Calculated properties

| Compound | Space group | System | Method | Remark | Result |
|---|---|---|---|---|---|
| amorphous InGaZnO_x (In/Ga/Zn molar ratio 5/1/6) | - | O atom (neighbours Zn at 2.02 Å (which has 4 O), Ga at 2.07 Å (5 O), Zn at 2.10 Å (4 O), In at 2.21 Å (5 O); 3.83 Å from the defect) at an O vacancy (charge +2; the missing O was bonded to 4 Zn; nearest metals Zn at 2.0 Å, Zn at 2.1 Å, Zn at 2.1 Å, Zn at 2.3 Å and Ga at 3.3 Å), smeared by 1 eV, energy axis anchored to the peak position measured for ZnO | r2SCAN with a full core hole | not checked against measurements; a learned potential made the glass | O K-edge absorption cross section at the 1st of 4 peaks 0.67 Mb; absolute height of the 2nd of 4 peaks in the oxygen K-edge absorption spectrum 0.83 Mb; absolute height of the 3rd of 4 oxygen K-edge absorption peaks 0.73 Mb; σ_abs at the 4th of 4 O K-edge maxima 0.74 Mb |
| β-Si3N4(0001) (NH2: 6.0 nm⁻², NH: 6.0 nm⁻²) | - | etch step (*N)2(*NH)Si(OH) + H2O(g) + NH3(g) → (*N)2Si(OH)2···*NH2 + NH3(g) (H2O adding across the Si-N back bond (to *NH), with NH3 as the proton's relay), A_cell = 1.50 nm² | r2SCAN+rVV10 | - | equilibrium length of the product's new Si-O bond 1.76 Å; equilibrium length of the product's new N-H bond 1.03 Å |
| amorphous InGaZnO_x (In/Ga/Zn molar ratio 1/3/2) | - | Ga atom (bonded to 4 O; 3.56 Å from the defect) at interstitial H (charge +1; as a hydroxyl; nearest metals Zn at 2.3 Å, In at 2.6 Å, Ga at 2.8 Å, Zn at 2.9 Å and Ga at 2.9 Å) | LAK on r2SCAN geometries | such values missed their lab check; a learned potential made the glass; includes a lasting rearrangement of the glass | ⁷¹Ga quadrupole coupling constant (C_Q) 11.8 MHz |
| loss of I⁻ from ReI5 on gas-phase electron attachment to leave neutral ReI4 | - | - | CCSD(T)//ωB97X-D3(BJ) | not checked against measurements | thermochemical threshold at 0 K -1.60 eV |
| loss of one H atom from adsorbed HCN to the surface, forming CN* and H*, on Al-terminated NiAl(100) | - | - | optB88-vdW//rev-vdW-DF2 | not checked against measurements | reaction energy at infinite separation of the adsorbed species 0.18 eV |
| a-Hf2Si2O5N2 | - | one He atom, at one cell's bottleneck, in a ring of 2 Hf, 6 Si, 1 N and 7 O atoms, centred 1.97 Å from the nearest atom of the undisturbed glass, closest contact He to O 2.19 Å | PBE0-D3(BJ) on r2SCAN+rVV10 geometries | not checked against measurements; a learned potential made the glass | E_a for permeation (highest transition state on the easiest route through the glass vs. the free gas) 0.59 eV; E_a for diffusion (highest transition state on the easiest route through the glass vs. the most stable site) 0.62 eV |
| one Cd atom on a free-standing trigonal-prismatic (1H) MoTe2 monolayer missing one Te atom from its upper face | - | - | rev-vdW-DF2 on r2SCAN+rVV10 geometries | the same calculation in r2SCAN+rVV10 missed its lab check | binding energy at the most stable site, relative to the free atom (positive = bound) 0.88 eV; energy at the penetration transition state, referenced to the free atom 2.32 eV; energy of the lowest-energy site referenced to the adatom on the pristine sheet -0.71 eV; saddle-point energy for permeation through the sheet, relative to an adatom on the pristine sheet 2.49 eV |
| third transition state in the aqueous cleavage of the Si-N bond of Si(OSiH3)2(NH2)-NHSiH3 (a cluster model of silicon oxynitride) by HF2⁻ with NH4⁺ | - | 3 further explicit waters, etchant at 1 mol/L, its parts already together, associative path; at this point: H transfer | B3LYP-D4/C-PCM | - | d(Si–N) for the bond to the leaving group 1.861 Å; magnitude of the imaginary vibrational frequency 1033 cm-1 |
| antiferrodistortive SrTiO3 | - | Mg(Ti) defect, total magnetic moment 0 μB for q = 0 and 1 μB for q = -1, metastable configuration at q = -1 | HISS | one charge is never the lowest (negative U); one vibration describes it poorly; depends on the cell's size; may include a distortion of the host itself; from an extrapolated curve; such values missed their lab check | Huang-Rhys parameter for charge state 0, from the relaxed geometry of charge state -1 56; Huang-Rhys parameter for charge state -1, from the relaxed geometry of charge state 0 140 |
| reaction 1/2 [CoCl2]2(g) + 5/2 SiH4(g) → CoSi2(s) + 1/2 SiCl4(g) + 5 H2(g) | - | - | ωB97M-V with measured sublimation enthalpies and rev-vdW-DF2's formation energy of the solid | this method missed its lab check | heat of reaction at 298 K (ΔH) -3.58 eV |
| V_O near the interface of amorphous Al2O3 deposited on monolayer WSe2 | - | at a depth of 3.8 Å in amorphous Al2O3 from interface 2, 3-fold coordinated by Al | HISS | one site in one model; shallow levels aren't counted; a lower structure may be missing | thermodynamically stable charge state over the entire 1L-WSe2 band gap 2 e |
| vapor-phase conversion of AlH2(C2H5) and SiH4 into AlH3 and SiH3CH2CH3 by exchange of ligands | - | - | ωB97X-D3(BJ) | - | molar activation entropy from infinitely separated reactants along the singlet reaction path at 1 bar and 298 K -161.1 J/(mol K); ZPE correction to the singlet barrier height measured from the isolated reactants 13.6 kJ/mol |
| Ir_Si in WSi2(112) (tetragonal phase, Si termination, depth 2.5 Å) | - | - | rev-vdW-DF2 | - | Δz of Ir from the topmost clean-surface atoms (positive outward) -2.26 Å; off-center displacement of Ir 0.32 Å; shortest Ir–Si distance 2.48 Å; shortest Ir–W distance 2.52 Å; Bader effective charge of Ir -1.10 e; largest shift in a host atom's position 0.52 Å |
| amorphous InGaZnO_x (In/Ga/Zn molar ratio 2/1/2) | - | H atom (of a hydroxyl; nearest O at 0.975 and 2.15 Å; its O has Ga at 1.86 Å (which has 4 O), Zn at 2.00 Å (4 O)) at interstitial H (charge +1; as a hydroxyl; nearest metals Ga at 2.4 Å, Zn at 2.4 Å, Ga at 2.9 Å, Zn at 3.0 Å and In at 3.3 Å) | LAK on r2SCAN geometries | such values missed their lab check, which had only other elements; a learned potential made the glass | C_Q(²H) 0.269 MHz; quadrupolar asymmetry 0.07 |
| a-SiC:H (42 at.% H, Si40C44H60) | - | reaction Si-C + CH3OH → Si-OCH3 + H-C of one molecule with one Si-C bond, product, representative 1.86 Å bond, attacked Si with 1 H + 3 C neighbours, leaving C with 4 Si neighbours at 95°, 104° and 109° to the bond | r2SCAN+rVV10 | the glass is a bond-switching model | Si–C distance (attacked atom to leaving atom) 2.99 Å; Si–O_mol distance at the attacked Si 1.65 Å; r(O_mol···H_transferred) 2.15 Å; leaving C–transferred H separation 1.08 Å |
| H2Se/monoclinic HfO2(-111) adsorption system, bare surface | - | coverage 0.76 per nm², reacted: split into SeH (on Hf) and H (on O), 1 Se-H bond opened | RPBE-D3//r2SCAN+rVV10 | not checked against measurements; other products may be lower | energy of reactive adsorption from the gas phase, negative for exothermic adsorption -1.54 eV |
| 4H-SiC | P63mc | Mg on Si's site next to interstitial C, 4H polytype, charge +1, spin 1/2, on the quasi-cubic site of Si, about Cs symmetry | r2SCAN on HSE06 geometries | - | summed spin population Σρ(C) 0.80 electrons; summed spin population Σρ(Mg) 0.02 electrons; summed spin population Σρ(Si) 0.18 electrons |
| amorphous In-Zn oxide (In:Zn = 1:1) | - | Zn atom (bonded to 4 O; 2.35 Å from the defect) at interstitial H (charge +1; as a hydroxyl; nearest metals Zn at 2.3 Å, Zn at 2.3 Å, Zn at 2.6 Å, Zn at 2.9 Å and In at 3.0 Å) | LAK on r2SCAN geometries | such values missed their lab check; a learned potential made the glass | QCC C_Q for Zn-67 19.0 MHz |
| short-circuited metal-insulator-metal stack (metal: Au(001), insulator: wurtzite Al0.67Sc0.33N(0001)) | - | N = 8 cation planes, zigzag-chain ordering of the minority cation, face-centred cubic Au strained to the film, sharp interfaces, monodomain, P-tail interface | r2SCAN+rVV10 | not checked against measurements | density of atomic contacts across the interface between film-side N and electrode-side Au 10.9 per nm²; minimum distance between N in the film and Au in the electrode 2.13 Å; average length of interfacial contacts between N atoms of the film and Au atoms of the electrode 2.21 Å; density of atomic contacts across the interface between film-side Al and electrode-side Au 4.8 per nm²; minimum distance between Al in the film and Au in the electrode 2.91 Å; average length of interfacial contacts between Al atoms of the film and Au atoms of the electrode 2.92 Å |
| the reaction SiHCH3* → SiCH3* + H* on Si-terminated HfSi(210) (axes b < c < a) | - | - | r2SCAN+rVV10//rev-vdW-DF2 | the same calculation in rev-vdW-DF2 missed its lab check | activation energy from the adsorbed reactant 0.60 eV |
| amorphous In-Ga oxide (In:Ga = 3:1) | - | O atom (bonded to 2 In and 1 Ga; 3.57 Å from the defect) at interstitial H (charge -1; as a hydroxyl; nearest metals In at 2.5 Å, In at 2.5 Å, In at 2.8 Å, In at 3.0 Å and In at 3.3 Å) | r²SCAN | not checked against measurements; a learned potential made the glass; it may ionize in a larger cell; metals trap two of the electrons, and in HSE06 such forms are almost never as stable as charge +1; includes a lasting rearrangement of the glass; without the cell's charged background, about 0.2 eV higher per unit of positive charge; with the core hole its sign may differ | initial-state chemical shift of the O 1s binding energy from its mean in the defect-free film -0.72 eV; O 1s binding energy shift in the initial-state approximation, relative to the same atom without the defect -0.27 eV |
| bare Al(111) | - | ordered monolayer of the alcohol C8H18O (R-OH → RO* + ½ H2, R = octyl), 3.63 molecules per nm², 1 per cell | optB88-vdW on rev-vdW-DF2 geometries | this kind of calculation missed its lab check; such changes were mostly too negative; noisy by about 0.05 eV; a thicker slab binds a little more weakly | work function change upon coating -1.39 eV |
| HfSSe over ZrS2 (Se, Hf and S planes from the bottom up) under AbC AcB-to-AbC BaC sliding | - | registry given bottom first, anions in caps, strained to a shared lattice constant a | rev-vdW-DF2 | not checked against measurements; sensitive to the choice of valence shells | areal interlayer binding energy of the AbC AcB stacked bilayer 18.53 meV Å⁻²; energy barrier for layer sliding, leaving AbC AcB stacking 15.18 meV per unit cell; energy barrier per unit area for interlayer sliding away from AbC AcB stacking 1.304 meV Å⁻²; energy barrier for layer sliding, leaving AbC BaC stacking 9.54 meV per unit cell; maximum lateral shear stress between the layers, starting from AbC AcB stacking 287 MPa |
| amorphous InGaZnO_x (In/Ga/Zn molar ratio 3/1/1) | - | O atom (bonded to 2 In and 1 Ga at 1.82 to 2.12 Å), quenched sample no. 7, free of defects | r²SCAN | such values missed their lab check; a learned potential made the glass | C_Q (e²qQ/h) of ¹⁷O 5.37 MHz; quadrupolar asymmetry 0.42 |